DFT results

| crystal | symmetry | case | functional | result |
|---|---|---|---|---|
| SiGe4C3 | I-42m | +3% biaxial strain in the (100) plane | rSCAN | strain energy 21.13 meV per atom; ⟨σ∥⟩ (tension positive) 7.973 GPa |
| YDS | P2₁/m | ε_biax = +1% in the (010) plane | DFT-PBEsol | strain energy 1.168 meV per atom; ⟨σ∥⟩ (tension positive) 1.707 GPa |
| HfPdSb | P-62m | -0.5% biaxial strain in the (0001) plane | CHGNet 0.3.0 (machine-learned potential) | strain energy 0.231 meV per atom; ⟨σ∥⟩ (tension positive) -0.440 GPa |
| tetragonal zirconium oxide | - | [100], [001] shear strain component = +0.75% | vdW-DF | strain energy 0.015 meV per atom; σ_shear 0.067 GPa |
| BC₂V₆ | R3̄ | ε_biax = -0.5% in the (0001) plane | SevenNet-0 (machine-learned potential) | strain energy 0.395 meV per atom; ⟨σ∥⟩ (tension positive) -1.161 GPa |
| inverse perovskite InTi₃N | - | -2.4% strain along [001], no Poisson relaxation | DFT-r2SCAN | strain energy 3.578 meV per atom; axial stress under uniaxial loading (tensile positive) -3.895 GPa |
| In₄NP₂As | Pm | ε_biax = -1% in the (100) plane | DFT-r2SCAN | strain energy 2.459 meV per atom; ⟨σ∥⟩ (tension positive) -1.591 GPa |
| CuMo8 | I4/mmm | +1% uniaxial strain along [110] | PET-OMAD-S (machine-learned potential) | strain energy 0.780 meV per atom; axial stress under uniaxial loading (tensile positive) 1.712 GPa |
| SnGe₃O₈ | C2/m | uniaxially strained by +2% along [100] | PET-OMAD-S+D3(BJ) (machine-learned potential) | strain energy 1.945 meV per atom; axial stress under uniaxial loading (tensile positive) 3.239 GPa |
| BaCaPb | Pnma | -1.5% biaxial strain in the (100) plane, other dimensions held | DFT-r2SCAN | strain energy 4.519 meV per atom; ⟨σ∥⟩ (tension positive) -1.121 GPa |
| MnP-type WP | Pnma | +0.75% uniaxial strain along [010] | PET-OMAD-S (machine-learned potential) | strain energy 0.623 meV per atom; axial stress under uniaxial loading (tensile positive) 1.796 GPa |
| Ni₃Co₃FeMn | P4mm | ε_biax = +1.2% in the (001) plane | MEAM (force field) | strain energy 2.457 meV per atom; ⟨σ∥⟩ (tension positive) 2.865 GPa |